## LiHSO4 (P1)
r²SCAN+rVV10 results
theoretical density: 2.30 g/cm^3
E_compound − E_competing phases: 39 meV/atom
cohesive energy per atom: 4.26 eV atom⁻¹
experimental value: LiHSO4 (P21/c): density 2.123 g/cm³ (given as specific gravity)

## trigonal GaTeI (#156)
r²SCAN results
theoretical density: 4.92 g/cm^3
E_compound − E_competing phases: 21 meV/atom
cohesive energy per atom: 2.62 eV atom⁻¹
experimental value: GaTeI (phase not stated): density 4.75 g/cm³

## monoclinic TaAl2Zn2N5 (#4)
r²SCAN results
theoretical density: 6.21 g/cm^3
E_compound − E_competing phases: 1 meV/atom
cohesive energy per atom: 5.27 eV atom⁻¹

## tetragonal AlCuCrSi (#129)
r²SCAN results
theoretical density: 5.70 g/cm^3
E_compound − E_competing phases: 136 meV/atom
cohesive energy per atom: 4.02 eV atom⁻¹

## trigonal Ta2Sr4O9 (#150)
r²SCAN results
theoretical density: 6.32 g/cm^3
E_compound − E_competing phases: 20 meV/atom
cohesive energy per atom: 6.50 eV atom⁻¹

## rhombohedral FeY7I12 (#148)
r²SCAN+rVV10 results
theoretical density: 5.02 g/cm^3
E_compound − E_competing phases: -4 meV/atom
cohesive energy per atom: 4.00 eV atom⁻¹

## tetragonal TiCs4Te4 (#137)
PBE results
theoretical density: 3.89 g/cm^3
E_compound − E_competing phases: -54 meV/atom
cohesive energy per atom: 3.02 eV atom⁻¹

## cubic BeCrO4 (beryllium chromate) (#216)
r²SCAN+U results
theoretical density: 1.98 g/cm^3
E_compound − E_competing phases: 28 meV/atom